Calculated properties

crystal	symmetry	system	theory	remark	theoretical band-gap energy [eV]	experimental value
MgZnTe2	Pmn21	+3% uniaxial strain along [100], other dimensions held	HSE	-	2.42	-
zirconium diselenide (ZrSe2)	P4/nmm	-	HSE	doubtful	0.62	ZrSe2 (1T, P-3m1): band gap 1.1 eV